ordered PbS₀.₇₅Se₀.₂₅ (space group P2₁/m, #11) / DFT (PBEsol) / cell volume per atom 26 Å3/atom
Sc2GaAl3N6 (space group P4mm), In substituting for Al (site 3 of 3), 1 in 12 / r²SCAN+rVV10 / calculated width of the largest electronic gap close to E_F 1.172 eV / calculated energy of the lowest unoccupied state relative to the highest occupied state 1.172 eV